Simulation summary

an unsupported 4-cation-layer (101) slab cleaved from ferroelectric o-HfO2 (Pca21) (P along c, adsorption of 1 OH⁻ on the P+ surface and 1 H⁺ on the P− surface per 36 Å²) was studied in r2SCAN+rVV10 (remark: not checked against measurements; sensitive to the arrangement of H), where its E_vac at the face with positive polarisation charge referenced to E_vac at the face with negative polarisation charge equals -0.13 eV and its IP − IP_bare (each from the bulk valence band edge and averaged over both faces) equals 0.02 eV. Within HSE06 on r2SCAN+rVV10 geometries, an unsupported 8-cation-layer (101) slab cleaved from ferroelectric o-Hf0.5Zr0.5O2 (Pca21) (polarization along c, alternating Hf and Zr planes, 1 O per 37 Å² cell on each surface replaced by 2 F each) (remark: not checked against measurements; it may have no barrier to the lower form; only metastable) is found to have an E_vac at the face with positive polarisation charge referenced to E_vac at the face with negative polarisation charge of -1.99 eV and an IP − IP_bare (each from the bulk valence band edge and averaged over both faces) of 1.87 eV.